Calculated properties

Formula & Symmetry & Functional & Result \\
\hline
rhombohedral TlTcF6 & R-3m & DFT-r2SCAN & energy above hull 0.0 meV/atom; cohesive energy 4.00 eV/atom; density 5.40 g/cm³; formation energy with spin-orbit coupling -2.272 eV/atom \\
Ca2NiRhGa & Imm2 & DFT-r2SCAN & colour CIELAB (L*) 77; colour CIELAB (a*) 0.00; colour CIELAB (b*) 1; colour CIELAB (C*) 1 \\
Zn2GeSe4 & I-42m & DFT-r2SCAN & shear modulus 23.8 GPa; Young's modulus 59.7 GPa; Poisson ratio 0.26; density 5.02 g/cm³; hydrostatic bulk modulus 40.4 GPa; universal anisotropy index 1.1 \\
orthorhombic AgPdSbSe3 & P212121 & r2SCAN+rVV10 & field gradient Vzz (Ag) -6.08 ×10²¹ V/m²; field gradient's asymmetry (Ag) 0.13; field gradient Vzz (Sb) -17.2 ×10²¹ V/m²; field gradient's asymmetry (Sb) 0.50; quadrupole coupling size (Sb) 226 MHz; highest NQR line (Sb) 65.0 MHz \\
cubic NbNiRhZn & F-43m & DFT-r2SCAN & computed band gap 0.17 eV \\
tetragonal In2SnTe4 & P-42m & r2SCAN+rVV10 shifted to the HSE06 gap & refractive index at long wavelengths 3.18; electronic permittivity 10.1; refractive index at 589 nm 3.37; birefringence at long wavelengths 0.118; birefringence at 589 nm 0.646; onset of direct absorption at 1 per μm 1.23 eV \\
LiB2PO6 & C2/c & DFT-r2SCAN & formation energy -2.49 eV/atom \\
rhombohedral Ra2PrBiO6 & R-3 & r2SCAN shifted to the HSE06 gap & refractive index at 589 nm (across c) 2.11; refractive index at 589 nm (along c) 2.10 \\